DFT results

1. rhombohedral LaAlO3 [R-3c], interstitial Na, in the lowest form on its migration path: PBEsol (remark: rough, as the host's stress is far from linear; not checked against measurements) lowest of the three principal elastic dipole components, charge +1, Fermi level pinned to the VBM (positive = lattice dilation) 12.4 eV, intermediate principal component of the defect elastic dipole in charge state +1, Fermi energy at the valence-band maximum, positive for a defect that expands the host 18.0 eV, highest principal component of the elastic dipole tensor, P_max (charge state +1, Fermi level at the valence band maximum, positive for expansion of the host) 28.7 eV
2. bare Ru(0001), reaction Ru(tmm)(CO)3 → Ru(tmm)(CO)2* + CO* (Ru(tmm)(CO)3 = tricarbonyl(trimethylenemethane)ruthenium) at a full inhibitor layer of pyridine (bound by pyridine → pyridine*; 2.5 per nm²), 1.57 nm² cell, gas at 10 Pa: transition-state theory on rev-vdW-DF2//r²SCAN+rVV10 (remark: not checked against measurements; from a constrained structure, not a true saddle; the inhibitors move aside, over an unknown barrier; the top may be a constrained point on the way into the layer; with estimated vibrations) log10 of the net turnover frequency in s⁻¹ at 150 °C, neglecting competing reactions -14.6, log10 of the net turnover frequency in s⁻¹ at 250 °C, neglecting competing reactions -12.1, log10 of the net turnover frequency in s⁻¹ at 350 °C, neglecting competing reactions -10.4
3. 3-layer stack of H-MoTe2 in AbA CaC AcA stacking, sites lettered from the bottom, anions in capitals: HSE06 on r²SCAN+rVV10 geometries (remark: not checked against measurements) ΔV (electrostatic potential averaged over atomic sites, layer 2 − layer 1, counted from the bottom) 58.2 mV, ΔV (electrostatic potential averaged over atomic sites, layer 3 − layer 2, counted from the bottom) -7.3 mV
4. gas-phase reaction [PbMe2]2 → 2 PbMe2: a collision-limit estimate on PBE0-D3(BJ) (remark: not checked against measurements) upper-bound log10 k(p→∞) at 200 °C, with k in s⁻¹ 11.1, upper-bound log10 k(p→∞) at 300 °C, with k in s⁻¹ 12.3, upper-bound log10 k(p→∞) at 400 °C, with k in s⁻¹ 13.1
5. the reaction SiI3* → SiI2* + I* on Si-terminated tetragonal WSi2(112): harmonic transition-state theory on r²SCAN+rVV10//rev-vdW-DF2 (remark: the same calculation in rev-vdW-DF2 missed its lab check on barriers) log10(kf/s⁻¹) at 200 °C 8.2, log10(kf/s⁻¹) at 300 °C 9.1, log10(kf/s⁻¹) at 400 °C 9.7
6. gas-phase reaction PdOF⁻ → PdO + F⁻: ωB97M-V//ωB97X-D3(BJ) (remark: not checked against measurements) D(0 K) 3.25 eV
7. wurtzite CdS [P63mc], interstitial C: HSE06 (remark: a lower state may be missing; a further charge may be stable; this method missed its lab check) lowest stable defect charge state 0.00 e
8. epitaxial Ir film lattice-matched in plane to the bare ZrN(100) substrate: RPBE (remark: the same calculation in r2SCAN+rVV10 missed its lab check on wetting) formation energy per atom of monolayer 1 relative to the unstrained bulk metal (negative = wetting) 1.48 eV, formation energy of the first monolayer per unit area, from the bulk metal and the bare substrate 2.26 J/m2, average energy per atom to desorb the whole first monolayer as free atoms 5.05 eV
9. low-density amorphous InGaZnO4 (5.24 g/cm³), O atom (bonded to 3 In and 1 Ga; to 3 In without the defect; 2.60 Å from the defect) at interstitial H (charge -1; as H on metal; nearest metals In at 1.8 Å, In at 1.9 Å, Zn at 2.6 Å, Ga at 2.8 Å and In at 3.4 Å): r2SCAN (remark: not checked against measurements; a learned potential made the glass; usually not the lowest form at this charge; includes a lasting rearrangement of the glass; without the cell's charged background, about 0.2 eV higher per unit of positive charge; with the core hole its sign may differ) initial-state O 1s core-level shift (CLS) from the mean O binding energy in the defect-free film 0.00 eV, change in the atom's initial-state O 1s binding energy on introducing the defect 0.16 eV
10. amorphous In-Ga-Zn oxide (In:Ga:Zn = 3:1:2), O atom (bonded to 3 In and 1 Zn; 3.22 Å from the defect) at interstitial H (charge -1; as a hydroxyl; nearest metals Zn at 2.4 Å, Zn at 2.4 Å, Zn at 2.6 Å, In at 2.6 Å and In at 2.7 Å): HSE06 on r²SCAN geometries (remark: such values missed their lab check; a learned potential made the glass; it may ionize in a larger cell; metals trap two of the electrons, and in HSE06 such forms are almost never as stable as charge +1) nuclear quadrupole coupling constant C_Q of ¹⁷O 2.19 MHz
11. B1 MgO, hafnium on the magnesium site, charge +2, no free-carrier scattering, 1e20 defects/cm³: r²SCAN + T-matrix and Boltzmann transport (remark: this method missed its lab check on dopants that give free carriers; the defect's scattering is probably a little low) LTC at 300 K with the defect modelled solely by changes in interatomic force constants 46.3 W m-1 K-1
12. Si dangling bond (backed by two Si and one O) with added OH near the interface of HfO2 on Si(001), 0.6 Å into the Si from interface 2, the lower (001) face of Si against HfO2: HSE06 (remark: one site in one model; shallow levels aren't counted; a lower structure may be missing) thermodynamically stable charge state across the entire band gap of Si 0.00 e
13. a bilayer of α-In2Se3 (fourfold side down) in AbBcA CbBaC stacking, sites lettered from the bottom, anions in capitals: LDA (remark: not checked against measurements; rough, as the gap is nearly or fully closed; a layer's own planes slip at some shifts, so it may keep its form only by symmetry) E_VBM − E_vac (top side) -6.483 eV, conduction band minimum relative to the top vacuum level -6.562 eV
14. reaction Rh(cod)(Cp)* → Rh(cyclo[CCHCHCHCH])(cod)* + H* on Rh(111) precovered with 1.3 (Cp) per nm², 1.57 nm² cell, cod: 1,5-cyclooctadiene: harmonic transition-state theory on RPBE//rev-vdW-DF2 (remark: any barrier to entering the layer is left out; may be too fast, as any rise to the separated fragments isn't counted) log10 of the reactive sticking probability at 300 °C, assuming no blocking by the layer -13.0
15. CH3CH2O adsorbed on the Mo(110) surface precovered with 2.7 × 10^14 CH2CHCH2/cm², 1.12 nm² cell: rev-vdW-DF2 total net Bader charge summed over the adsorbate atoms -0.64 e, adsorption-induced work function change -0.36 eV, maximum harmonic vibrational wavenumber of the adsorbate 3017 1/cm
16. (111) surface of silicon with one H atop every top-layer Si atom, etch step (*Si)SiF3 → *SiF + SiF2(g) (SiF2 leaving), 1.15 nm² cell: ωB97M-V//r²SCAN+rVV10 (remark: not checked against measurements) reaction energy with the adsorbed products as the final state 1.76 eV
17. O_ad on free-standing ML TiS3: rev-vdW-DF2 (remark: a further charge may be stable) equilibrium charge state at midgap 0.00 e
18. BH3 adsorbed on amorphous SiO2 with 4.1 OH per nm², coverage 0.69 per nm², reacted: split into BH2 (on O) and H (on Si), 1 B-H bond opened: r²SCAN+rVV10 (remark: this method missed its lab check; one small patch, and a learned potential made the glass; counts from the monomer, though the vapour can be largely dimers; the surface is metastable, as it has a lower form; other products may be lower) reactive adsorption energy relative to the gas-phase molecule (negative = exothermic) -1.34 eV
19. w-AlN, vacancy on the nitrogen sublattice paired with hydrogen at an interstitial site, charge +1, spin 1/2, about C1 symmetry, nucleus: Al with 1 H at 1.79 Å and 3 N at 1.84 to 1.85 Å, 3.43 Å from the atom with the most spin: r²SCAN on HSE06 geometries (remark: this charge is never the stable one; the isotropic part lacks core polarization) a_iso(²⁷Al) 32.6 MHz, axial hyperfine coupling constant b of ²⁷Al with A∥ = a + 2b 4.11 MHz
20. zincite (ZnO), carbon on the oxygen site, neutral, 2 unpaired electrons, 1e20 defects/cm³: PBEsol (partly with r²SCAN force constants) + T-matrix and Boltzmann transport (remark: the same calculation in r2SCAN missed its lab check; leaves out scattering by the defect's spin or reorientation; the change in the bonds probably reaches beyond the atoms calculated; from a small supercell, whose images affect the defect strongly; the longest shear waves are probably too slow) ⟨τph-def⁻¹⟩ at 0.5 THz 0.075 ns⁻¹, ⟨τph-def⁻¹⟩ at 1 THz 0.92 ns⁻¹
21. (11-20) 180° domain wall in wurtzite Al0.583Sc0.208Y0.208N, the armchair inversion boundary, one random arrangement of 240 sites: r²SCAN+rVV10 single-domain lattice constant a 3.362 Å, single-domain lattice constant c 5.075 Å
22. beta-Si3N4, gold on the silicon site, charge +1, spin 1, about C1 symmetry, nucleus: Si with 4 N at 1.70 to 1.76 Å, 1.76 Å from the atom with the most spin: HSE06 (remark: the isotropic part lacks core polarization) ²⁹Si Fermi contact term 6.56 MHz, silicon-29 dipolar hyperfine coupling constant (A∥ − A_iso)/2 -0.29 MHz
23. hydrogen loss from adsorbed CH2OH (CH2OH* → HCHO* + H*) on the Mo/Si-terminated (110) slab of tetragonal MoSi2: rev-vdW-DF2 (remark: this method missed its lab check) transition-state energy relative to the adsorbed reactant 0.66 eV
24. Al-doped anatase TiO2 with 2 Al substituting for Ti and 1 oxygen vacancy per 8 formula units, lowest arrangement found, (101) film at +2% biaxial strain, space group P-1: r²SCAN+rVV10 (remark: not checked against measurements; for one orientation of the dopants) effective co-ordination number of titanium 5.2, maximum Ti displacement from the ideal position 0.50 Å, maximum O displacement from the ideal position 1.31 Å
25. (311) boundary between twin-related grains of MnP-type NiSi: r²SCAN + Landauer transport (remark: this method missed its lab check on pure metals' clean boundaries) specific resistance 1.91 fΩ m², R̄ 54.7 %, area-normalized Landauer conductance 0.2858 ×10¹⁵ S/m²
26. clean Cu(111) surface, reaction RuO4 → RuO3* + O* at a full inhibitor layer of butylphosphonic acid (bound by BuPO3H2 → PC4H10O3* + ½ H2; 5.4 per nm²), 1.48 nm² cell: rev-vdW-DF2//r²SCAN+rVV10 (remark: not checked against measurements; a higher saddle may lie on the way; from a constrained structure, not a true saddle; the adsorbed precursor is ionized, so this holds only at about one per cell; the inhibitors move aside, over an unknown barrier) ΔE‡ (from the adsorbed state) 2.49 eV
27. clean (110) surface of RuAl, surface Ru atom (bonded to 6 Al and 4 Ru, and to Ge and Cl of the adsorbate; 0.2 Å above the adsorbate-free surface's top heavy atom) beside reacted GeCl4 (split into ClGe (on Ru) and 3 × Cl (on Al and Ru)), coverage 1.00 per nm²: PBEsol ΔSCF on r²SCAN+rVV10 geometries (remark: its lab check passed, but had no case like this; other products may be lower) XPS chemical shift of Ru 3d5/2 from the substrate component 0.29 eV
28. alpha-Al2O3 [R-3c], carbon on the aluminum site, charge 0, spin 1/2, about C3 symmetry, nucleus: Al with 6 O at 1.83 to 2.12 Å, 3.17 Å from the atom with the most spin, mean of 3 alike: r²SCAN on HSE06 geometries quadrupole coupling constant CQ(²⁷Al) 4.74 MHz, Voronoi spin population of the atom 0.007 electrons
29. HNMe2 adsorbed on fluorinated monoclinic HfO2(-111), with 18.3 F per nm², coverage 0.76 per nm², intact: r²SCAN+rVV10 (remark: the surface is metastable, as it has a lower form; a bond of the surface opens) d_min(N_ads-Hf_surf) 2.47 Å, largest C-N bond length change, adsorbed minus free molecule 0.036 Å, largest C-H bond length change, adsorbed minus free molecule -0.010 Å
30. a shorted capacitor of wurtzite ZnO (0001) between Si-ended CoSi2(111) electrodes, 8 cation planes thick, fluorite-type CoSi2 strained to fit the film, abrupt single-domain model, at the interface that the polarization points toward: r²SCAN+rVV10 (remark: not checked against measurements; an electrode reconstructed) film–electrode spacing, measured from the outermost cations to the first electrode plane 2.12 Å, rumpling of the electrode's first atomic plane 0.08 Å, σ_Bader (electrode half next to the interface) -1.45 e/nm², mean Bader charge q_Bader of the film's outermost O -1.25 e, maximum height of the film's O atoms above its outermost cation plane -0.65 Å
31. B-doped polar orthorhombic HfO2 (Pca2₁) with B on 12.5% of cation sites and charge-compensating vacancies on 3.12% of O sites, stress-free, one quasi-random Hf28B4O62 cell, uniform polarization reversal with oxygen crossing the cation planes, through Pbcm: r2SCAN (remark: not checked against measurements) polarization switching barrier 240.2 meV per formula unit, total energy change on polarization reversal with the dopant configuration frozen -9.7 meV per formula unit, spontaneous polarisation along c, taken as half the switched charge 80.2 μC/cm²
32. WC [P-6m2], Ru migration by the vacancy mechanism, on W's site, paired with a vacancy of W: RPBE on r²SCAN geometries (remark: the same calculation in r2SCAN missed its lab check) activation energy of diffusion at a fixed vacancy concentration 3.65 eV